DFT results

| Formula | Symmetry | Functional | Energy of formation [eV per atom] |
|---|---|---|---|
| MgCu2SiS4 | Pmn21, No. 31 | B3LYP | -0.9 |